Computed values

[hybrid DFT (HSE06)] GaN, Sn–vacancy pair moving on the Ga sublattice, path: the lowest for long-range travel within one plane, charge -2 (remark: a rival form or path lies close; not checked against measurements): lowest principal component of the activation elastic dipole tensor, transition state minus the orientation average of the ground state (positive if the crystal expands) = -6.7 eV, intermediate principal value of the saddle-point elastic dipole tensor relative to the orientation-averaged ground state (positive = expansive) = 3.7 eV, maximum eigenvalue of the elastic dipole difference P_saddle − ⟨Pgs⟩, with ⟨ ⟩ the average over orientations (positive = expansive) = 7.6 eV
[r2SCAN+rVV10] isolated slab of 8 cation layers cleaved from bulk α-Al2O3 (corundum, R-3c) along the (10-10) plane, orientation given in the axes of a 4.8 × 4.8 × 13.0 Å cell, both faces clean (remark: not checked against measurements): average bond length d_avg in cation layer 1 from the surface (mean of both sides of the slab) = 1.806 angstrom, average bond length d_avg in cation layer 2 from the surface (mean of both sides of the slab) = 1.872 angstrom, average bond length d_avg in cation layer 3 from the surface (mean of both sides of the slab) = 1.890 angstrom, average bond length d_avg in cation layer 4 from the surface (mean of both sides of the slab) = 1.899 angstrom
[transition-state theory on rev-vdW-DF2//r2SCAN+rVV10] Si(100)-2×1:H, with a single H on every dimer atom, reaction Ru(dmbd)(CO)3 → Ru(dmbd)(CO)2* + CO (Ru(dmbd)(CO)3 = tricarbonyl(2,3-dimethylbutadiene)ruthenium), 1.18 nm² supercell, gas pressure 10 Pa (remark: not checked against measurements; with estimated vibrations): Arrhenius desorption energy E_des of the gaseous product, T = 250 °C = 0.10 eV, log10 k in s⁻¹ for the product desorption step at 250 °C = 11.3
[r2SCAN+rVV10] amorphous AlF3, reaction Al* + 3 F* + 2 CH4(g) → Al vacancy + AlF(CH3)2(g) + 2 HF(g) at a top Al atom (originally bonded to 5 F), 1.39 nm² cell (remark: this method missed its lab check on which materials etch; one site of one small amorphous model): energy change of the overall reaction per etched atom = 8.19 eV
[scalar-relativistic PBE0] neutral Sr atom interacting with a neutral Ir atom in vacuum, head-on impact, CM-frame energies, lowest electronic state obtained (remark: not checked against measurements): distance of closest approach at 300 eV = 0.946 angstrom, distance of closest approach at 1000 eV = 0.707 angstrom, distance of closest approach at 3000 eV = 0.519 angstrom
[r2SCAN with semicore states] amorphous InGaZnO4, O atom (bonded to 1 In and 2 Ga at 1.80 to 2.15 Å), defect-free, quenched sample 6 (remark: such values missed their lab check; a learned potential made the glass): ¹⁷O QCC (C_Q) = 4.33 MHz
[r2SCAN-D4/SMD//B3LYP-D4] aqueous-phase reaction of HF2⁻ with the hydrogen-terminated Si10 cage that cleaves the SiF2-Si bond at an edge site representing the (100) surface, explicit solvation by 3 further H2O, 1 mol dm⁻³ etchant, by an associative mechanism (remark: this method missed its lab check; no saddle was found, so a constrained structure stands in for it): relative Gibbs energy of TS2 (Si-Si cleavage, 25 °C, separated reactants = 0) = 40.7 kJ mol⁻¹
[DLPNO-CCSD(T)/CBS//B3LYP-D4 plus ωB97M-V/SMD solvation] the aqueous cleavage of the Si-N bond of Si(NH2)3-NH2 (a cluster model of silicon nitride) by HF with H3O⁺, 3 further explicit waters, etchant at 1 mol/L, its parts already together, associative path (remark: this method missed its lab check; ωB97M-V's Si-N barriers are far below those from measured etch rates): ΔG‡(25 °C, largest rise from reactants or any earlier minimum) = 30.3 kJ mol⁻¹, log₁₀(k_TST/s⁻¹) per bond (25 °C, [preassociated etchant] = 1 M) = 7.5
[ωB97M-V//ωB97X-D3(BJ)] gas-phase dissociative ionization e⁻ + SiCl3(dmae) → SiCl2(dmae) + Cl⁺ + 2 e⁻, dmae: 2-dimethylaminoethoxo (remark: not checked against measurements): thermochemical threshold at 0 K = 17.59 eV
[rev-vdW-DF2 on r2SCAN+rVV10 geometries] amorphous phase of HfO2, reaction Hf-O + HF → Hf-F + H-O of one molecule with one Hf-O bond, breaking one 1.92 Å bond picked so that both TS and product lie low in energy, where the target Hf has 7 bonds to O and the outgoing O has 2 to Hf meeting at 113° (remark: the same calculation in r2SCAN+rVV10 missed its lab check on reaction energies; a learned potential made the glass; other bonds change too; the search is unsure in glasses with a metal; the molecule falls apart with no barrier; the attacked bond doesn't fully break): product-state energy with the free molecule plus empty glass as the zero of energy (negative = more stable) = -1.38 eV
[scalar-relativistic MP2] neutral K atom interacting with a neutral Rh atom in vacuum, ΔE = E_pair − ΣE_atom, lowest electronic state identified (remark: not checked against measurements): interaction energy at a separation of 0.8 Å = 304.7 eV, interaction energy at a separation of 0.9 Å = 180.4 eV, interaction energy at a separation of 1 Å = 109.7 eV, interaction energy at a separation of 1.1 Å = 68.21 eV, interaction energy at a separation of 1.2 Å = 42.59 eV, interaction energy at a separation of 1.3 Å = 26.13 eV
[DFT (r2SCAN)] a-InGaZnO (In:Ga:Zn = 1:3:2), O atom (bonded to 2 In and 1 Ga at 1.87 to 2.07 Å), defect-free quenched configuration #7 (remark: such values missed their lab check; a learned potential made the glass): ¹⁷O QCC (C_Q) = 5.26 MHz, EFG tensor asymmetry = 0.17
[rev-vdW-DF2//r2SCAN+rVV10] BuSH adsorbed on amorphous SiO2 with 4.1 OH per nm², coverage 0.69 per nm², intact (remark: the same calculation in r2SCAN+rVV10 missed its lab check; one small patch, and a learned potential made the glass; the surface is metastable, as it has a lower form): adsorption energy (negative if bound) = -0.90 eV
[harmonic transition-state theory on r2SCAN+rVV10//rev-vdW-DF2] the reaction SiClF2* → SiClF* + F* on Si-terminated Mo5Si3(110) (remark: the same calculation in rev-vdW-DF2 missed its lab check on barriers): log10 k_fwd (s⁻¹) at 200 °C = 6.4, log10 k_fwd (s⁻¹) at 300 °C = 7.6, log10 k_fwd (s⁻¹) at 400 °C = 8.4, log10 of the reverse rate constant in s⁻¹ at 300 °C, per site at unit coverages = 8.3
[DFT (r2SCAN)] amorphous Ga-Zn oxide (Ga:Zn = 2:1), Ga atom (bonded to 4 O; 3.02 Å from the defect) at interstitial H (charge -1; as a hydroxyl; nearest metals Ga at 2.4 Å, Zn at 2.4 Å, Ga at 2.7 Å, Ga at 2.9 Å and Ga at 2.9 Å) (remark: not checked against measurements; a learned potential made the glass; metals trap two of the electrons, and in HSE06 such forms are almost never as stable as charge +1; includes a lasting rearrangement of the glass; without the cell's charged background, about 0.2 eV higher per unit of positive charge; with the core hole its sign may differ): Ga 1s binding energy shift in the initial-state approximation, relative to the Ga mean in the pristine film = -0.10 eV, ΔEB(Ga 1s, initial state) with respect to the same site in the defect-free cell = -0.15 eV
[PBEsol on rescaled r2SCAN geometries] NiSi2 (Fm-3m, no. 225), free-standing (110) slab, 3.05 nm thick,, 16-layer slab at 300 K, current in the [001] direction (remark: not checked against measurements): ballistic Landauer conductance per width = 19.7 G₀/nm, specific ballistic conductance Gb/A = 0.499 ×10¹⁵ S/m², ballistic conductance per area normalized to the bulk value = 0.904, ratio of electrical conductivity to that of the bulk for a common constant relaxation time = 0.761
[DFT (r2SCAN)] B substituting for Si at the coincidence interface of C54 TiSi2(001) with Ta-terminated WC-type TaN(0001), one solute in every 1.38 nm², 7:19 surface cells coincident, 4.2° twist, TaN lattice strained by -1.2% and -1.8%, axes ordered from a (shortest) to c (longest) (remark: not checked against measurements; an idealized interface, with no sites tried inside the TaN; the host has moments that may be an artifact): energy change on moving the solute from a substitutional site in bulk TiSi2 to the most stable segregation site = -1.32 eV
[rev-vdW-DF2 on r2SCAN+rVV10 geometries] a-SiCN:H (39 at.% H, Si36N22C28H54), one HF molecule, min.-energy site, 1 cell, d(center–nearest atom) = 2.23 Å in pristine glass, min. contact d(H···N) = 1.54 Å (remark: not checked against measurements; the glass is a bond-switching model; for the intact gas, which may also react with the glass): incorporation energy relative to the isolated gas species (negative if bound) = -0.83 eV
[r2SCAN+rVV10] a free-standing (011) film of 4 cation layers cut from polar orthorhombic (Pca21) Hf0.5Zr0.5O2, polar axis c, Hf and Zr in alternate planes, 1×2 cell, with 1 × (O²⁻ added on the positive face and O²⁻ taken off on the negative face) per 75 Å² cell, faces named by its polarization as cut (remark: not checked against measurements; the film left that phase as it relaxed, and what it became depends on the search): mean QTAIM charge of the cations in cation plane 1 from the surface at the positive end of the polarization = 2.60 e, mean QTAIM charge of the cations in cation plane 2 from the surface at the positive end of the polarization = 2.62 e, mean QTAIM charge of the cations in cation plane 3 from the surface at the positive end of the polarization = 2.64 e, mean QTAIM charge of the cations in cation plane 4 from the surface at the positive end of the polarization = 2.59 e
[DFT (r2SCAN)] a-InGaZnO (In:Ga:Zn = 10:1:1), In atom (bonded to 5 O; 3.21 Å from the defect) at interstitial H (charge +1; as a hydroxyl; nearest metals In at 2.6 Å, In at 2.7 Å, In at 2.8 Å, Ga at 3.0 Å and In at 3.2 Å) (remark: such values missed their lab check, which had only other elements; a learned potential made the glass): indium-115 quadrupolar coupling C_Q = -138 MHz, EFG tensor asymmetry = 0.45
[r2SCAN+rVV10//rev-vdW-DF2] CN-covered Ni/Si-terminated NiSi(111), surface cell area 1.16 nm² (remark: not checked against measurements): coverage-dependent average formation energy per adsorbate, θ = 0.9 nm⁻², relative to CH4, NH3 and H2 in the gas phase = 2.24 eV, coverage-dependent average formation energy per adsorbate, θ = 3.5 nm⁻², relative to CH4, NH3 and H2 in the gas phase = 2.41 eV, coverage-dependent average formation energy per adsorbate, θ = 5.2 nm⁻², relative to CH4, NH3 and H2 in the gas phase = 2.50 eV, coverage-dependent average formation energy per adsorbate, θ = 6.0 nm⁻², relative to CH4, NH3 and H2 in the gas phase = 2.63 eV, coverage-dependent average formation energy per adsorbate, θ = 6.9 nm⁻², relative to CH4, NH3 and H2 in the gas phase = 2.73 eV
[r2SCAN+rVV10//rev-vdW-DF2] elementary step CHNC(CH3)NC* + * → CNC(CH3)NC* + H* on Ru(10-15) (remark: the same calculation in rev-vdW-DF2 missed its lab check): barrier height from the adsorbed reactant to the transition state = 0.53 eV
[B3LYP-D4/C-PCM] the aqueous cleavage of the In-N bond of In(OH)F(H2O)-NHIn(OH)2(H2O) (a cluster model of InN) by F⁻, 3 further explicit waters, etchant at 1 mol/L, a path on which the metal first binds the new group (remark: this method missed its lab check; the metal has fewer neighbors than in many solids, so may react far more easily than its film; the metal may hold too few waters; ωB97M-V's barriers on metals are below measured ones; forms with a further bridge, which can be much lower, were left out): increase in Gibbs energy at 25 °C across the pair of points setting the barrier in ωB97M-V = 71.0 kJ mol⁻¹
[DD-PBE0 on HSE06 geometries] β-N4Si3, pair made of a H interstitial defect and a substitutional Mg impurity at the Si site (H_{i}–Mg_{Si}), charge 0, spin 1/2, about Cs symmetry, nucleus: Mg with 4 N at 1.92 to 2.07 Å and 1 H at 2.12 Å, part of the defect, 1.94 Å from the atom with the most spin: ²⁵Mg NQCC = 16.3 MHz, atomic spin population (Voronoi partitioning) = -0.001 electrons
[PBEsol on r2SCAN+rVV10 geometries] anatase TiO2:La,Li (2 La replacing Ti, 2 interstitial Li, 8-formula-unit cell), lowest-energy arrangement identified, zero stress, space group P-1, ideal anatase cell setting with a ≤ b (remark: not checked against measurements; the anatase cell is partly reconstructed): average Born effective charge of O along the a axis = -3.05 e, bb component of the Born effective charge tensor averaged over O sites = -2.81 e, average dynamical effective charge of oxygen in the c direction = -2.65 e, average Born effective charge of Li along the a axis = 0.76 e, bb component of the Born effective charge tensor averaged over Li sites = 0.89 e, average dynamical effective charge of lithium in the c direction = 0.82 e
[LAK on r2SCAN geometries] a-InGaZnO (In:Ga:Zn = 4:2:3), O atom (bonded to 1 In, 1 Ga and 1 Zn; 2.75 Å from the defect) at an O vacancy holding one H (charge -1; as H on metal; the missing O was bonded to 3 In and 1 Zn; nearest metals In at 1.9 Å, In at 2.2 Å, In at 2.2 Å, In at 2.4 Å and Zn at 2.9 Å) (remark: such values missed their lab check; a learned potential made the glass; it may ionize in a larger cell; metals trap two of the electrons, and in HSE06 such forms are almost never as stable as charge +1): ¹⁷O QCC (C_Q) = 4.40 MHz
[r2SCAN ΔSCF on r2SCAN+rVV10 geometries] uncovered (111) face of platinum, surface Pt atom (bonded to 9 Pt, and to Ru of the adsorbate; level with the adsorbate-free surface's top heavy atom) beside the adsorbed product of the step Ru(dmbd)(CO)3 → C9H9O3Ru* + H* (Ru(dmbd)(CO)3 dissociates at a C-H bond of one of the diene's methyls; dmbd = 2,3-dimethylbutadiene), coverage = 0.94/nm2 (remark: its lab check passed, but had no case like this; the program warned about the relaxation's electronic state; the product may have lower forms): BE(Pt 4f7/2) relative to the Fermi edge with single-line experimental calibration = 70.91 eV, XPS chemical shift of Pt 4f7/2 from the substrate component = -0.15 eV, Pt 4f7/2 CLS in the initial-state approximation, relative to the substrate peak = -0.32 eV, Pt 4f7/2 final-state shift vs. the substrate line = 0.17 eV
[RPBE on r2SCAN+rVV10 geometries] one cadmium atom on a free-standing, defect-free hexagonal BN monolayer (remark: the same calculation in r2SCAN+rVV10 missed its lab check): Eb at the lowest-energy site, relative to the free atom (positive = bound) = -0.12 eV, energy of the transition state for crossing the sheet, with the free atom as zero = 10.48 eV
[a collision-limit estimate on ωB97M-V//PBE0-D3(BJ)] gas-phase reaction SiMe3(OiPr) → SiMe2(OiPr) + Me (remark: not checked against measurements): log10(k∞,max/s⁻¹) at 200 °C = -25.2, log10(k∞,max/s⁻¹) at 300 °C = -17.5, log10(k∞,max/s⁻¹) at 400 °C = -12.1
[DD-PBE0] an interstitial O2 molecule in amorphous In-Ga-Zn oxide (In:Ga:Zn = 1:4:1), at a site beside a void where it rests at charge 0 as a triplet O2 molecule, with O bonded to no metal, and O bonded to no metal, Fermi level at the conduction band minimum, against O2 gas (remark: a learned potential made the glass; not checked against measurements, and a related check on crystals missed; without dispersion; one site in one model): defect formation energy E^f[X^q] for q = 0 = 0.88 eV, defect formation energy E^f[X^q] for q = -1 = -0.57 eV, defect formation energy E^f[X^q] for q = -2 = -1.69 eV
[scalar-relativistic r2SCAN] neutral Ar atom interacting with a neutral Cs atom in vacuum, lowest electronic state found, classical scattering, repulsive part of the potential, vs. center-of-mass energy (remark: not checked against measurements): σMT(E = 100 eV) = 5.27 Å², σMT(E = 300 eV) = 3.01 Å², σMT(E = 1000 eV) = 1.45 Å², σMT(E = 3000 eV) = 0.701 Å²
[r2SCAN on r2SCAN+rVV10 geometries] bare CoSi2(111), ending in a Si-Co-Si trilayer, Hf atom (bonded to 3 N and 5 C) of intact adsorbed HfCp(NMe2)3, coverage 0.91 per nm²: ground-state QTAIM charge of Hf = 2.13 e, Q_Bader of Hf (final state, incl. core-hole charge) = 1.74 e, number of electrons gained by the adsorbate on core-hole formation from Bader analysis, which overestimates the charge transfer = 1.14